Computed values

Calculations on an O atom (bonded to 2 Ga and 2 Zn; 3.14 Å from the defect) at an O vacancy holding two H (charge +2; as one H on metal and a hydroxyl; the missing O was bonded to 2 In, 1 Ga and 1 Zn; nearest metals Ga at 1.9 Å, Zn at 2.1 Å, In at 2.3 Å, In at 2.5 Å and Zn at 3.3 Å) in a-InGaZnO4 cooled at a rate of 3 × 10¹² K/s with r2SCAN (remark: such values missed their lab check; a learned potential made the glass) yield a quadrupole coupling C_Q of ¹⁷O of 2.41 MHz and a field-gradient asymmetry η of 0.78.
With HSE06 on r2SCAN geometries, we obtain for an O atom (bonded to 2 In, 1 Ga and 1 Zn at 1.92 to 2.38 Å) in amorphous InGaZnO_x (In/Ga/Zn molar ratio 4/2/3) (non-defective cell, melt-quench realization 6) (remark: such values missed their lab check; a learned potential made the glass) a quadrupole coupling C_Q of ¹⁷O of 4.50 MHz.
Calculations on an O atom (of a hydroxyl; neighbours Zn at 2.02 Å (which has 4 O), Zn at 2.27 Å (5 O), In at 2.30 Å (6 O); H at 0.972 Å; 0.97 Å from the defect) at interstitial H (charge -1; as a hydroxyl; nearest metals Zn at 2.5 Å, In at 2.5 Å, Zn at 2.6 Å, Zn at 2.6 Å and In at 2.7 Å) in amorphous In-Ga-Zn oxide (In:Ga:Zn = 1:1:4) with LAK on r2SCAN geometries (remark: such values missed their lab check; a learned potential made the glass; it may ionize in a larger cell; metals trap two of the electrons, and in HSE06 such forms are almost never as stable as charge +1; includes a lasting rearrangement of the glass) yield a quadrupole coupling C_Q of ¹⁷O of -6.21 MHz and a field-gradient asymmetry η of 0.38.
Calculations on an O atom (bonded to 4 Zn; 2.65 Å from the defect) at interstitial H (charge -1; as a hydroxyl; nearest metals Zn at 2.2 Å, In at 2.4 Å, Zn at 2.5 Å, In at 2.6 Å and Zn at 2.6 Å) in amorphous indium-zinc oxide (1:3 In:Zn) with LAK on r2SCAN geometries (remark: such values missed their lab check; a learned potential made the glass; it may ionize in a larger cell; metals trap two of the electrons, and in HSE06 such forms are almost never as stable as charge +1; includes a lasting rearrangement of the glass) yield a quadrupole coupling C_Q of ¹⁷O of 1.12 MHz.
Calculations on an O atom (bonded to 1 In, 1 Ga and 2 Zn; 3.25 Å from the defect) at interstitial H (charge +1; as a hydroxyl; nearest metals In at 2.6 Å, Zn at 2.7 Å, In at 2.7 Å, Ga at 2.7 Å and In at 2.8 Å) in amorphous InGaZnO_x (In/Ga/Zn molar ratio 3/1/1) with LAK on r2SCAN geometries (remark: such values missed their lab check; a learned potential made the glass) yield a quadrupole coupling C_Q of ¹⁷O of -3.34 MHz.
Calculations on an O atom (bonded to 1 In, 2 Ga and 1 Zn at 1.89 to 2.14 Å) in amorphous InGaZnO_x (In/Ga/Zn molar ratio 3/1/2) (non-defective cell, melt-quench realization 6) with r2SCAN with semicore states (remark: such values missed their lab check; a learned potential made the glass) yield a quadrupole coupling C_Q of ¹⁷O of -2.10 MHz.
Calculations on an O atom (bonded to 1 In, 1 Ga and 1 Zn; 2.83 Å from the defect) at an O vacancy holding two H (charge 0; as two H on metals; the missing O was bonded to 1 In, 2 Ga and 1 Zn; nearest metals Ga at 1.8 Å, Ga at 2.1 Å, In at 2.1 Å, Zn at 2.6 Å and Zn at 3.6 Å) in amorphous In-Ga-Zn oxide (In:Ga:Zn = 1:2:1) with HSE06 on r2SCAN geometries (remark: such values missed their lab check; a learned potential made the glass) yield a quadrupole coupling C_Q of ¹⁷O of 4.92 MHz.
With r2SCAN with semicore states, we obtain for an O atom (bonded to 2 Ga and 1 Zn at 1.82 to 1.99 Å) in amorphous InGaZnO_x (In/Ga/Zn molar ratio 2/2/1) (non-defective cell, melt-quench realization 2) (remark: such values missed their lab check; a learned potential made the glass) a quadrupole coupling C_Q of ¹⁷O of 5.23 MHz.
Calculations on an O atom (bonded to 2 In and 2 Zn; 3.31 Å from the defect) at interstitial H (charge +1; as a hydroxyl; nearest metals Zn at 2.6 Å, In at 2.6 Å, In at 2.6 Å, Zn at 3.0 Å and Ga at 3.0 Å) in amorphous InGaZnO_x (In/Ga/Zn molar ratio 2/1/1) with LAK on r2SCAN geometries (remark: such values missed their lab check; a learned potential made the glass) yield a quadrupole coupling C_Q of ¹⁷O of 2.41 MHz.
Calculations on an O atom (bonded to 1 In and 2 Ga at 1.84 to 2.17 Å) in amorphous indium-gallium oxide (1:1 In:Ga) (non-defective cell, melt-quench realization 1) with r2SCAN with semicore states (remark: such values missed their lab check; a learned potential made the glass) yield a quadrupole coupling C_Q of ¹⁷O of 4.71 MHz.
With HSE06 on r2SCAN geometries, we obtain for an O atom (bonded to 4 In at 2.17 to 2.53 Å) in amorphous InGaZnO_x (In/Ga/Zn molar ratio 4/1/1) (non-defective cell, melt-quench realization 1) (remark: such values missed their lab check; a learned potential made the glass) a quadrupole coupling C_Q of ¹⁷O of 5.83 MHz.
Calculations on an O atom (bonded to 2 In and 1 Ga at 1.80 to 2.20 Å) in amorphous InGaZnO_x (In/Ga/Zn molar ratio 1/3/2) (non-defective cell, melt-quench realization 5) with HSE06 on r2SCAN geometries (remark: such values missed their lab check; a learned potential made the glass) yield a quadrupole coupling C_Q of ¹⁷O of 4.54 MHz.